DFT results

## CoCu [P3m1], nickel atom occupying a copper lattice site (site 4 of 4), 25% Ni
DFT-HSE06 results
D(E) averaged from about 0.4 eV below to about 0.4 eV above E$_{F}$: 0.340 states/eV per atom
electron spin polarization in an energy window around E$_{F}$: -35.43 %
net spin magnetization integrated over the cell: 8.727 Bohr magnetons
largest local spin magnetic moment μ$_{spin}$: 2.168 Bohr magnetons

## AgBi2O3F [P21/m], (010) surface, 7.1 Å film
HSEsol+SOC results
theoretical bandgap: 3.4 eV